DFT results

Within hybrid DFT (HSE06), Mg on Ga's site next to N on As's site in zinc-blende GaAs (space group F-43m) is found to have a total magnetic moment in charge state -1 of 0 μB.
Within DFT (r2SCAN), the (1 0 0) face of Pd₄TiZr₂As₄ (space group Pm) (top layer a half layer of Ti, then Pd) is found to have a workfunction of 3.90 eV.